Computed values

PET-MAD-S 1.6 (machine-learned potential) run on NbRu2Pt (space group No. 123) finished: mean atomic volume = 14.8 A^3/atom
HSE06+BSE run on La2YC3O9F3 (space group No. 38) (remark: doubtful) finished: binding energy of the first direct exciton = 1.628 eV, energy of the lowest optically active exciton = 5.436 eV, n(589 nm) with excitonic effects = 1.806
PBEsol run on PbRu2O6 (space group No. 162), constrained to the PbMn2O6 lattice (remark: without LO-TO splitting) finished: maximum zone-center phonon frequency (no LO-TO splitting) = 641 cm^-1
MS-PBEl run on NbMo2Ru (space group Ama2) finished: density of states N(E) averaged over approximately E_F ± 0.2 eV = 0.944 states/eV per atom
PBEsol run on Pb7SSe5Te (space group No. 160) finished: B_0 = 53 GPa
mBEEF run on Cs4Sr4P2BiAs (space group I4mm) finished: conduction-band effective mass = 0.27 m0
r2SCAN run on GaSe (space group Pnnm) finished: formation energy per atom = -0.60 eV per atom [lab value: GaSe (phase not stated): formation enthalpy -158.99 kJ/mol, or -0.82391 eV/atom (298 K)]
MACE-MPA-0 (machine-learned potential) run on B1 aluminum arsenide finished: relative energy vs. the sphalerite-type polymorph = 271.1 meV per atom
vdW-DF3-opt2 run on WMo2Mn (space group No. 216) finished: mean atomic volume = 14.4 A^3/atom
LDA (VWN) run on FeCu3 (space group No. 123) finished: calculated energy band gap = 0.00 eV
PET-OMat-S (machine-learned potential) run on TiVCo2P2 (space group P-4m2) finished: mean atomic volume = 13.1 A^3/atom
r2SCAN+D3(BJ)-ATM run on CaZnCl4 (space group No. 88) (remark: doubtful) finished: directionally averaged hole effective mass (harmonic mean) = 1.653 m0